## chalcopyrite In0.5Ga0.5P
r2SCAN+rVV10 results
compression modulus: 80 GPa

## Nd2(XeF2)5(AsF6)6 (space group C2/m)
r2SCAN+rVV10 results
compression modulus: 17 GPa

## Pd5As2Se8 (space group C2/c, No. 15)
r2SCAN+rVV10 results
compression modulus: 51 GPa

## InSi2P (space group Pca21, No. 29)
r2SCAN+rVV10 results
compression modulus: 81 GPa

## W2Si3As3SeS3 (space group P-6, No. 174)
r2SCAN+D4 results
compression modulus: 41 GPa

## Ga2ZnGeN4 (space group Pc, No. 7)
r²SCAN results
compression modulus: 192 GPa

## ordered Cd0.5Zn0.5Se (space group P-4m2, No. 115)
r²SCAN results
compression modulus: 58 GPa

## Nb4TaC4N (space group C2/m, No. 12)
r²SCAN results
compression modulus: 312 GPa

## yttrium tungstate (space group P-1, No. 2)
r²SCAN results
compression modulus: 77 GPa

## ordered GeTe0.75Se0.25 (space group Pm, No. 6)
r2SCAN+rVV10 results
compression modulus: 26 GPa

## LiMg6Ga2AlTe9 (space group Cm)
r2SCAN+rVV10 results
compression modulus: 36 GPa

## V6Cr2TlRbO16 (space group P1, No. 1)
r2SCAN+U results
compression modulus: 148 GPa

## WTaCuSe4 (space group Pmn21, No. 31)
r²SCAN results
compression modulus: 83 GPa

## ordered Cd0.75Zn0.25Te (space group P-43m, No. 215)
r2SCAN+rVV10 results
compression modulus: 45 GPa

## Ga2CdGeAs4 (space group I-4, No. 82)
r2SCAN+rVV10 results
compression modulus: 68 GPa

## WVAlO6 (space group Cmmm, No. 65)
r2SCAN+U results
compression modulus: 231 GPa

## GaPtO2 (space group P63/mmc, No. 194)
r²SCAN results
compression modulus: 220 GPa

## Mg3WO6 (space group P21/c)
r2SCAN+U results
compression modulus: 153 GPa

## Al2Fe2Mn2Si5 (space group P-4c2, No. 116)
r²SCAN results
compression modulus: 142 GPa

## RaSiO3 (space group P-1, No. 2)
r²SCAN results
compression modulus: 62 GPa

## Hf4AsN4Br2 (space group R-3m)
r2SCAN+rVV10 results
compression modulus: 79 GPa

## Ti6CoLaSr17Ge2O36 (space group I4mm, No. 107)
r²SCAN results
compression modulus: 140 GPa

## MnCaGe (space group Pnma, No. 62)
r²SCAN results
compression modulus: 59 GPa

## GaCuTeSe (space group Pmm2, No. 25)
r²SCAN results
compression modulus: 61 GPa